Simulation summary

third transition state in the aqueous cleavage of the Si-O bond of Si-OH at a corner of the cage Si4O6, whose other corners bear H (a cluster model of SiO2) by water, 3 further explicit waters, in pure water, associative path; at this point: H transfer | ωB97M-V/SMD//B3LYP-D4 | Si-O Wiberg bond order (bond to the leaving group) 0.51 | intrinsic atomic orbital charge on the central Si 1.86 e | intrinsic atomic orbital charge on the leaving O -0.79 e
third transition state in the aqueous cleavage of the Si-O bond of Si(NH2)2(OH)-OSiH3 (a cluster model of silicon oxynitride) by HO2⁻ (keeping its O-O bond), 3 further explicit waters, etchant at 1 mol/L, associative path; at this point: Si-O forms | ωB97M-V/SMD//B3LYP-D4 | Si-O Wiberg bond order (bond to the leaving group) 0.60 | intrinsic atomic orbital charge on the central Si 1.78 e | intrinsic atomic orbital charge on the leaving O -1.03 e | Si-O Wiberg bond order (forming bond) 0.15
the second transition state in the aqueous cleavage of the Si-O bond of Si(OH)3-OSi(OSiH3)3 (a cluster model of SiO2) by HF2⁻, 3 further explicit waters, etchant at 1 mol/L, associative path; at this point: H transfer | ωB97M-V/SMD//B3LYP-D4 | Si-O Wiberg bond order (bond to the leaving group) 0.38 | intrinsic atomic orbital charge on the central Si 1.91 e | intrinsic atomic orbital charge on the leaving O -0.91 e
second intermediate in the aqueous cleavage of the Si-O bond of SiF3-OTi(OH)3 (a cluster model of a silicate of Ti) by F⁻, 3 further explicit waters, etchant at 1 mol/L, associative path; at this point: adduct | ωB97M-V/SMD//B3LYP-D4 | Si-O Wiberg bond order (bond to the leaving group) 0.53 | intrinsic atomic orbital charge on the central Si 1.97 e | intrinsic atomic orbital charge on the leaving O -0.77 e
first saddle point on the reaction path for Si–O bond rupture by HF in water-solvated Si(OH)₂F-OSi(OH)₃ (cluster model for SiO₂), 2 further explicit waters, etchant at 1 mol/L, associative path; at this point: Si-F forms and H transfer | ωB97M-V/SMD//B3LYP-D4 | Si-O Wiberg bond order (bond to the leaving group) 0.69 | intrinsic atomic orbital charge on the central Si 1.97 e | intrinsic atomic orbital charge on the leaving O -1.02 e | Si-F Wiberg bond order (forming bond) 0.22
TS3 for Si–O cleavage by H₃PO₄ in the SiO₂ cluster model Si(OH)₃-OSi(OSiH₃)₃ in aqueous solution, 3 further explicit waters, etchant at 1 mol/L, associative path; at this point: Si-O breaks | ωB97M-V/SMD//B3LYP-D4 | Si-O Wiberg bond order (bond to the leaving group) 0.15 | intrinsic atomic orbital charge on the central Si 1.91 e | intrinsic atomic orbital charge on the leaving O -0.87 e
second transition state in the aqueous cleavage of the Si-O bond of Si(OH)3-OH by HF2⁻, 2 further explicit waters, etchant at 1 mol/L, associative path; at this point: Si-O breaks and H transfer | ωB97M-V/SMD//B3LYP-D4 | Si-O Wiberg bond order (bond to the leaving group) 0.34 | intrinsic atomic orbital charge on the central Si 1.93 e | intrinsic atomic orbital charge on the leaving O -0.73 e
second transition state for breaking the Si-O bond between Si(CH₃)(OH)₂ and OSiH₃ by HF₂⁻ ion in water, in a cluster model of a low-k organosilicate, 4 further explicit waters, etchant at 1 mol/L, associative path; at this point: Si-O breaks and H transfer | ωB97M-V/SMD//B3LYP-D4 | Si-O Wiberg bond order (bond to the leaving group) 0.37 | intrinsic atomic orbital charge on the central Si 1.82 e | intrinsic atomic orbital charge on the leaving O -0.93 e
transition state 3 of the SiF₃-OSi(OH)₃ + OH⁻ reaction in water (Si–O scission pathway, cluster model of SiO₂), 2 further explicit waters, etchant at 1 mol/L, associative path; at this point: Si-O breaks and 2 H transfers | ωB97M-V/SMD//B3LYP-D4 | Si-O Wiberg bond order (bond to the leaving group) 0.42 | intrinsic atomic orbital charge on the central Si 1.93 e | intrinsic atomic orbital charge on the leaving O -0.95 e
the first transition state in the aqueous cleavage of the Si-O bond of Si(CH3)3-OH (a cluster model of a low-k organosilicate) by water (helped by H3PO4), 3 further explicit waters, etchant at 1 mol/L, associative path; at this point: Si-O forms and H transfer | ωB97M-V/SMD//B3LYP-D4 | Si-O Wiberg bond order (bond to the leaving group) 0.45 | intrinsic atomic orbital charge on the central Si 1.52 e | intrinsic atomic orbital charge on the leaving O -0.71 e | Si-O Wiberg bond order (forming bond) 0.20
first intermediate in H₃PO₄-induced Si–O bond rupture in water for a Si(OH)₂F–OSi(OH)₃ cluster representing SiO₂, no further explicit waters, etchant at 1 mol/L, associative path; at this point: adduct | ωB97M-V/SMD//B3LYP-D4 | Si-O Wiberg bond order (bond to the leaving group) 0.67 | intrinsic atomic orbital charge on the central Si 1.95 e | intrinsic atomic orbital charge on the leaving O -1.02 e
first transition state in the aqueous cleavage of the Si-O bond of Si(OH)3-OC(O)CH3 (a cluster model of deposited SiO2) by water, 3 further explicit waters, in pure water, associative path; at this point: Si-O forms | ωB97M-V/SMD//B3LYP-D4 | Si-O Wiberg bond order (bond to the leaving group) 0.54 | intrinsic atomic orbital charge on the central Si 1.90 e | intrinsic atomic orbital charge on the leaving O -0.67 e | Si-O Wiberg bond order (forming bond) 0.23
reaction intermediate for Si–O bond cleavage by OH⁻ in the SiO₂ cluster model Si(OH)F₂-OSiH₃ in aqueous solution, no further explicit waters, etchant at 1 mol/L, associative path; at this point: adduct | ωB97M-V/SMD//B3LYP-D4 | Si-O Wiberg bond order (bond to the leaving group) 0.65 | intrinsic atomic orbital charge on the central Si 1.95 e | intrinsic atomic orbital charge on the leaving O -1.03 e
second intermediate in the aqueous cleavage of the Si-O bond of Si(CH3)(OH)2-OSi(OH)3 (a cluster model of a low-k organosilicate) by H2F3⁻, 3 further explicit waters, etchant at 1 mol/L, associative path; at this point: adduct | ωB97M-V/SMD//B3LYP-D4 | Si-O Wiberg bond order (bond to the leaving group) 0.33 | intrinsic atomic orbital charge on the central Si 1.84 e | intrinsic atomic orbital charge on the leaving O -0.89 e | Si-F Wiberg bond order (new bond) 0.51
first intermediate in the aqueous cleavage of the Si-O bond of Si(OH)3-OAs(OH)2 (a cluster model of arsenic-doped oxide) by H2F3⁻, 3 further explicit waters, etchant at 1 mol/L, associative path; at this point: adduct | ωB97M-V/SMD//B3LYP-D4 | Si-O Wiberg bond order (bond to the leaving group) 0.58 | intrinsic atomic orbital charge on the central Si 1.90 e | intrinsic atomic orbital charge on the leaving O -0.99 e | Si-F Wiberg bond order (new bond) 0.47
the second intermediate in the aqueous cleavage of the Si-O bond of SiF3-OH by H3PO4, 3 further explicit waters, etchant at 1 mol/L, associative path; at this point: adduct | ωB97M-V/SMD//B3LYP-D4 | Si-O Wiberg bond order (bond to the leaving group) 0.45 | intrinsic atomic orbital charge on the leaving O -0.72 e